First-principles data

Q: What does HSE06 give for the (0001) face of Co₂GaGe₂ in P3̄m1, no. 164 (film thickness 4.7 Å) (remark: doubtful: it includes the strain energy of another functional's geometry)?
A: The surface energy is 1.2 J/m2.

Q: What does r²SCAN+SOC give for the (100) face of ordered In₀.₈Al₀.₂P₀.₂Sb₀.₈ in Imm2, no. 44 (film thickness 8.9 Å) (remark: doubtful: it includes the strain energy of another functional's geometry)?
A: The surface energy is 0.4 J/m2.

Task: estimate the HSE06 result for the (11-20) surface of LiLuTe2 in R-3m (6.3 Å film).
Answer: surface energy 0.7 J/m2

Task: estimate the WC result for the (001) face of Hf₂PtGa₂ in C2/m, no. 12 (film thickness 8.6 Å) (remark: doubtful: it includes the strain energy of another functional's geometry).
Answer: surface energy 1.9 J/m2

Task: estimate the r²SCAN result for the (100) face of TiSi2-type RuAl₂ (film thickness 3.5 Å).
Answer: surface energy 2.4 J/m2

Q: What does GGA-PBEsol give for the (010) face of Zr₂IrP in P2₁/m, no. 11 (film thickness 5.7 Å)?
A: The surface energy is 2.1 J/m2.

Q: What does GGA-PBEsol give for the (101̄0) face of epsilon-TaN in P6̄2m, no. 189 (film thickness 7.5 Å)?
A: The surface energy is 3.0 J/m2.

Q: What does GGA-PBEsol give for the (112̄0) face of Fe₂Ni₅ in R3̄m, no. 166 (film thickness 6.1 Å)?
A: The surface energy is 2.7 J/m2.

Q: What does GGA-PBEsol give for the (010) face of La₂Ni₂Ga in C2/c, no. 15 (film thickness 8.2 Å)?
A: The surface energy is 1.2 J/m2.

Task: estimate the optPBE-vdW result for the (010) face of Y₈Zn₂In in C2/m, no. 12 (film thickness 7.7 Å) (remark: doubtful: it includes the strain energy of another functional's geometry).
Answer: surface energy 1.0 J/m2

Q: What does GGA-PBEsol give for the (112̄0) face of HfV₃In₂C₂ in P3m1, no. 156 (film thickness 6.1 Å)?
A: The surface energy is 2.3 J/m2.

Task: estimate the GGA-PBEsol result for the (110) face of Ti₄Ta₂C₅ in C2/m, no. 12 (film thickness 13.3 Å).
Answer: surface energy 3.2 J/m2

Q: What does HSE06 give for the (100) face of CaCoNiGe₂ in I4̄m2, no. 119 (film thickness 4.0 Å) (remark: doubtful: it includes the strain energy of another functional's geometry)?
A: The surface energy is 1.1 J/m2.

Q: What does HISS give for the (100) surface of V5Al3 in I4/mmm (7.3 Å film) (remark: doubtful: it includes the strain energy of another functional's geometry)?
A: The surface energy is 2.3 J/m2.

Task: estimate the r²SCAN+D3(BJ)-ATM result for the (100) face of CaPd₂Zn₂ in I4/mmm, no. 139 (film thickness 4.1 Å) (remark: doubtful: it includes the strain energy of another functional's geometry).
Answer: surface energy 1.2 J/m2

Task: estimate the rev-vdW-DF2 result for the (10-10) surface of Hf2GaN in P63/mmc (13.8 Å film) (remark: doubtful: it includes the strain energy of another functional's geometry).
Answer: surface energy 2.7 J/m2